Simulation summary

Formula, Space group, Case, Method, Remark, Result
RhYMg(10-10) slab, P-62m, film thickness 6.3 Å, r2SCAN, -, surface energy per unit area 1.3 J/m^2
NiCaSb2(100) slab, P4/nmm, film thickness 4.3 Å, LDA, doubtful, "near-Fermi-level density of states (DOS, window half-width ≈ 0.2 eV) 0.686 states/eV per atom"
BaGeN2, I-42d, -, HSE06, -, cell volume per atom 16 A^3/atom
GaAuSc, P-6m2, "Hg_{Ga} center, 1 in every 12 substituted", r2SCAN+SOC, -, "near-Fermi-level density of states (DOS, window half-width ≈ 0.4 eV) 0.431 states/eV per atom"